Calculations on TiAl3-type Pd3In (biaxial ε∥ = -3%, (001) plane) with PET-OMat-S (machine-learned potential) yield an elastic strain energy of 9.989 meV/atom and a mean in-plane stress σ∥ (positive = tensile) of -3.415 GPa.

With SevenNet-l3i5 (machine-learned potential), we obtain for InGa6P4Sb3 [Cm] (uniaxial strain ε = +1% along [010]) an elastic strain energy of 0.582 meV/atom and a σ (uniaxial, tension positive) of 0.747 GPa.